{"formula": "trivalent Si center back-bonded to two Si atoms and one O atom near the interface of Si(001)/SiO2/HfO2", "case": "0.6 Å into the Si from interface 1, the upper (001) face of Si against SiO2, total charge 0, reaction: Si-H + H′2 → Si-H′ + HH′", "xc": "r2SCAN", "remark": "one path at one site in one model; the same calculation in HSE06 missed its lab check", "energy of the final state relative to the initial state [eV]": -0.48}
{"formula": "near-interfacial V_O in an amorphous HfO2/SiO2 bilayer, both layers amorphous", "case": "0.8 Å into the amorphous SiO2 from interface 1, total charge +2, reaction: H in the O vacancy + H on a nearby anion → the vacancy + H2", "xc": "r2SCAN", "remark": "one path at one site in one model; an end point may not be fully relaxed; may include a change elsewhere in the stack; the path dips below its start; the reactants have a lower arrangement; the products have a lower arrangement; not checked against measurements", "energy of the final state relative to the initial state [eV]": -0.81}
{"formula": "SiO2 on Si(001)", "case": "Si dangling bond (backed by three Si, a model of the Pb1 centre) near the interface, 0.6 Å into the Si from interface 2, total charge 0, reaction: Si-H + NH3 → Si-NH2 + H2", "xc": "r²SCAN+rVV10", "remark": "one path at one site in one model; an end point may not be fully relaxed; the path dips below its start; not checked against measurements", "energy of the final state relative to the initial state [eV]": -0.71}
{"formula": "silicon dangling bond back-bonded to three silicon atoms near the interface of Si2N2O with Si(001)", "case": "1.0 Å into the Si from interface 2, total charge 0, reaction: Si• + HF → Si-F + H", "xc": "LC-ωPBE", "remark": "one path at one site in one model; the released atom ends up bonded, not free; an end point may not be fully relaxed; not checked against measurements", "energy of the final state relative to the initial state [eV]": -0.58}
{"formula": "non-defect Hf-O bond near the interface of a-InGaZn4O7 covered by a-HfO2", "case": "0.9 Å into the amorphous HfO2 from interface 1, total charge 0, reaction: Hf-O + H2 → Hf-H + H-O", "xc": "HISS", "remark": "one path at one site in one model; an end point may not be fully relaxed; the path dips below its start; not checked against measurements", "energy of the final state relative to the initial state [eV]": 0.02}
{"formula": "near-interfacial V_O in an amorphous HfO2/InGaZnO4 bilayer, both layers amorphous", "case": "0.0 Å into the amorphous HfO2 from interface 1, total charge +1, reaction: H in the O vacancy → the vacancy + H on a nearby anion", "xc": "HISS", "remark": "one path at one site in one model; an end point may not be fully relaxed; may include a change elsewhere in the stack; the path dips below its start; not checked against measurements", "energy of the final state relative to the initial state [eV]": 0.00}
{"formula": "non-defect Hf-O bond near the interface of a-InGa3Zn2O8 covered by a-HfO2", "case": "3.0 Å into the amorphous HfO2 from interface 1, total charge 0, reaction: among the atoms of Hf-O + HF, a step that breaks O-Hf, O-H, O-Hf, O-Hf, Hf-O, Hf-O and Hf-F and forms Zn-O, O-Hf, O-Hf, O-Hf, O-Hf, O-Hf, O-H, Hf-F, Hf-O, Hf-F and Hf-O", "xc": "r2SCAN", "remark": "one path at one site in one model; may include a change elsewhere in the stack; not checked against measurements", "energy of the final state relative to the initial state [eV]": 0.06}
{"formula": "O vacancy near the o-Hf0.5Zr0.5O2(100)/a-SiO2 interface", "case": "5.0 Å into the amorphous SiO2 from interface 1, total charge 0, reaction: Si-Si + H2O → Si-OH + H-Si", "xc": "HSE06", "remark": "one path at one site in one model; may include a change elsewhere in the stack; the products have a lower arrangement; the start differs between HSE06 and r2SCAN; not checked against measurements", "energy of the final state relative to the initial state [eV]": -1.00}
{"formula": "non-defect Ga-O bond near the interface of a-In3GaZn2O8 covered by a-Al2O3", "case": "0.4 Å into the amorphous Al2O3 from interface 1, total charge 0, reaction: Ga-O + NH3 → Ga-NH2 + H-O", "xc": "HISS", "remark": "one path at one site in one model; the products have a lower arrangement; not checked against measurements", "energy of the final state relative to the initial state [eV]": 1.60}
{"formula": "near-interface N dangling bond back-bonded to two Si and one Ga for Si3N4 on polar GaN faces", "case": "1.3 Å into the amorphous Si3N4 from interface 1, the Ga face, (0001), of GaN against Si3N4, total charge 0, reaction: N• + H2 → N-H + H", "xc": "HSE06", "remark": "one path at one site in one model; the start was held apart, and is no minimum; the H2 is bound to the site; the released atom ends up bonded, not free; not checked against measurements", "energy of the final state relative to the initial state [eV]": -0.56}
{"formula": "Ga dangling bond (two As and one O neighbours) near the interface of Al2O3 on Ga-terminated GaAs(001)", "case": "0.8 Å into the GaAs from interface 1, the upper cation-terminated (001) face of GaAs against Al2O3, total charge 0, reaction: Ga-H + HF → Ga-F + H2", "xc": "HSE06", "remark": "one path at one site in one model; the start was held apart, and is no minimum; the products have a lower arrangement; not checked against measurements", "energy of the final state relative to the initial state [eV]": -1.22}
{"formula": "near-interface Si dangling-bond defect backed by one N and two C at nitrided SiO2 on 4H-SiC(11-20)", "case": "0.6 Å into the 4H-SiC from interface 1, total charge 0, reaction: Si• + H2O → Si-OH + H", "xc": "HISS", "remark": "one path at one site in one model; an end point may not be fully relaxed; not checked against measurements", "energy of the final state relative to the initial state [eV]": 0.02}
{"formula": "an O vacancy near the interface of HfO2/SiO2 on Si0.75Ge0.25(001) strained to Si", "case": "0.7 Å into the amorphous SiO2 from interface 1, the upper (001) face of Si0.75Ge0.25 against SiO2, total charge +1, reaction: among the atoms of Si-H-Si, a step that breaks Si-H and forms Si-Si and O-H", "xc": "r2SCAN", "remark": "one path at one site in one model; the products have a lower arrangement; not checked against measurements", "energy of the final state relative to the initial state [eV]": 1.02}
{"formula": "germanium dangling bond back-bonded to three germanium atoms near the interface of Al2O3 with Ge(001)", "case": "0.7 Å into the Ge from interface 1, the upper (001) face of Ge against Al2O3, total charge 0, reaction: among the atoms of Ge• + HF, a step that breaks Ge-Ge and O-H and forms Ge-H and Ge-O", "xc": "HSE06", "remark": "one path at one site in one model; not checked against measurements", "energy of the final state relative to the initial state [eV]": 1.80}
{"formula": "ordinary near-interface As–As bond in Al2O3/In0.5Ga0.5As(001) (As-terminated substrate)", "case": "1.2 Å into the In0.5Ga0.5As from interface 2, the lower As-terminated (001) face of In0.5Ga0.5As against Al2O3, total charge +1, reaction: among the atoms of As-H-As, a step that breaks As-As and As-H and forms As-As and O-H", "xc": "r2SCAN", "remark": "one path at one site in one model; not checked against measurements", "energy of the final state relative to the initial state [eV]": 1.16}
{"formula": "non-defect Al-O bond near the interface of a-InGaZn4O7 covered by a-Al2O3", "case": "1.3 Å into the amorphous Al2O3 from interface 2, total charge 0, reaction: Al-O + H2 → Al-H + H-O", "xc": "r²SCAN+rVV10", "remark": "one path at one site in one model; not checked against measurements", "energy of the final state relative to the initial state [eV]": 2.03}
{"formula": "an O vacancy near the interface of amorphous SiO2 on amorphous InGaZnO4 (model 2)", "case": "5.3 Å into the amorphous SiO2 from interface 2, total charge +1, reaction: among the atoms of Si-H-Si, a step that breaks O-Si and Si-H and forms Si-Si and O-H", "xc": "HISS", "remark": "one path at one site in one model; an end point may not be fully relaxed; may include a change elsewhere in the stack; the path dips below its start; the products have a lower arrangement; not checked against measurements", "energy of the final state relative to the initial state [eV]": 1.35}
{"formula": "silicon dangling bond back-bonded to three silicon atoms near the interface of Al2O3 with Si(001)", "case": "0.5 Å into the Si from interface 2, the lower (001) face of Si against Al2O3, total charge 0, reaction: Si• + HF → Si-F + H", "xc": "HSE06", "remark": "one path at one site in one model; the released atom ends up bonded, not free; an end point may not be fully relaxed; the path dips below its start; the path dips below its end; the products have a lower arrangement; not checked against measurements", "energy of the final state relative to the initial state [eV]": -0.12}
{"formula": "N dangling bond (backed by three Ga) near the interface of SiO2 on the polar faces of GaN", "case": "1.0 Å into the GaN from interface 2, the N face, (000-1), of GaN against SiO2, total charge 0, reaction: N• + H2 → N-H + H", "xc": "HSE06", "remark": "one path at one site in one model; the reactants have a lower arrangement; the products have a lower arrangement; not checked against measurements", "energy of the final state relative to the initial state [eV]": -0.63}
{"formula": "a Ge dangling bond (backed by three Si) near the interface of SiO2 on relaxed Si0.75Ge0.25(001)", "case": "0.5 Å into the Si0.75Ge0.25 from interface 2, total charge 0, reaction: Ge• + H2 → Ge-H + H", "xc": "r2SCAN", "remark": "one path at one site in one model; the end was held apart, and is no minimum; the same calculation in HSE06 missed its lab check", "energy of the final state relative to the initial state [eV]": 1.43}
{"formula": "germanium dangling bond back-bonded to three germanium atoms near the interface of GeO2 with Ge(001)", "case": "0.9 Å into the Ge from interface 1, total charge +1, reaction: Ge-H + H in a bond of the channel → bare Ge + H2", "xc": "HISS", "remark": "one path at one site in one model; an end point may not be fully relaxed; the path dips below its end; the reactants have a lower arrangement; not checked against measurements", "energy of the final state relative to the initial state [eV]": 0.27}
{"formula": "regular Al-O bond near the interface of Al2O3 on Al0.25Ga0.75N(0001)", "case": "1.6 Å into the amorphous Al2O3 from interface 1, the Ga face, (0001), of Al0.25Ga0.75N against Al2O3, total charge 0, reaction: among the atoms of Al-O + H2O, a step that breaks Ga-O, O-Al, O-Al, Al-O and O-H and forms Ga-O, Al-O, O-H, O-Al, Al-O, Al-O and Al-O", "xc": "r2SCAN", "remark": "one path at one site in one model; not checked against measurements", "energy of the final state relative to the initial state [eV]": -0.64}
{"formula": "Ga dangling bond back-bonded to three N atoms near the interface of SiO2 on the polar faces of Al0.25Ga0.75N", "case": "0.6 Å into the Al0.25Ga0.75N from interface 1, the metal face, (0001), of Al0.25Ga0.75N against SiO2, total charge 0, reaction: Ga• + HF → Ga-F + H", "xc": "r2SCAN", "remark": "one path at one site in one model; the released atom ends up bonded, not free; an end point may not be fully relaxed; the path dips below its end; not checked against measurements", "energy of the final state relative to the initial state [eV]": -1.08}
{"formula": "silicon dangling bond back-bonded to three silicon atoms near the interface of HfO2 with Si(001)", "case": "0.6 Å into the Si from interface 1, the upper (001) face of Si against HfO2, total charge 0, reaction: among the atoms of Si• + HF, a step that breaks Si-Si, Hf-F and O-H and forms Si-F, Si-H and O-Hf", "xc": "HSE06", "remark": "one path at one site in one model; an end point may not be fully relaxed; the path dips below its end; not checked against measurements", "energy of the final state relative to the initial state [eV]": -0.04}
{"formula": "a Si dangling bond (backed by three O) near the interface of SiO2 on Si0.5Ge0.5(001) strained to Si", "case": "3.6 Å into the amorphous SiO2 from interface 2, total charge 0, reaction: Si• + H2O → Si-OH + H", "xc": "HISS", "remark": "one path at one site in one model; an end point may not be fully relaxed; the path dips below its start; the path dips below its end; not checked against measurements", "energy of the final state relative to the initial state [eV]": -0.41}
{"formula": "non-defect In-O bond near the interface of a-In3GaZn2O8 covered by a-HfO2", "case": "2.3 Å into the amorphous In3GaZn2O8 from interface 1, total charge 0, reaction: among the atoms of In-O + HF, a step that breaks O-H and forms O-H", "xc": "HISS", "remark": "one path at one site in one model; not checked against measurements", "energy of the final state relative to the initial state [eV]": 0.47}
{"formula": "regular Ga-O bond near the interface of amorphous Al2O3 on β-Ga2O3(-201)", "case": "1.8 Å into the β-Ga2O3 from interface 1, total charge 0, reaction: Ga-O + H2 → Ga-H + H-O", "xc": "RPBE", "remark": "one path at one site in one model; an end point may not be fully relaxed; the reactants have a lower arrangement; the products have a lower arrangement; not checked against measurements", "energy of the final state relative to the initial state [eV]": 1.02}
{"formula": "an O vacancy near the interface of amorphous Al2O3 on bixbyite In2O3(001)", "case": "0.1 Å into the amorphous Al2O3 from interface 1, total charge +2, reaction: H in the O vacancy + H on a nearby anion → the vacancy + H2", "xc": "HISS", "remark": "one path at one site in one model; an end point may not be fully relaxed; may include a change elsewhere in the stack; the path dips below its end; the reactants have a lower arrangement; not checked against measurements", "energy of the final state relative to the initial state [eV]": -0.36}
{"formula": "regular B-N bond near the interface of h-BN on monolayer WSe2", "case": "1.9 Å into the h-BN from interface 1, total charge 0, reaction: among the atoms of B-N + H2, a step that breaks H-H and forms B-H and N-H", "xc": "RPBE", "remark": "one path at one site in one model; may include a change elsewhere in the stack; not checked against measurements", "energy of the final state relative to the initial state [eV]": 1.27}
{"formula": "an O vacancy near the interface of Si4O5N2 on Si(001)", "case": "0.3 Å into the amorphous Si4O5N2 from interface 1, total charge +1, reaction: Si-H-Si → Si-Si + H on a nearby anion", "xc": "HSE06", "remark": "one path at one site in one model; an end point may not be fully relaxed; the path dips below its start; the products have a lower arrangement; not checked against measurements", "energy of the final state relative to the initial state [eV]": 1.18}